Simulation summary

PBE0 run on SiGeC2 (P-4m2) (remark: doubtful: it includes the strain energy of another functional's geometry) finished: energy of mixing from SiC and GeC in the F-43m structure = 8.850 meV/atom
PET-OMAD-S (machine-learned potential) run on SiGe3C4 (P-43m) finished: energy of mixing from SiC and GeC in the F-43m structure = 10.59 meV/atom
PBE0 run on Si3GeC4 (P-43m) (remark: doubtful: it includes the strain energy of another functional's geometry) finished: energy of mixing from SiC and GeC in the F-43m structure = 7.398 meV/atom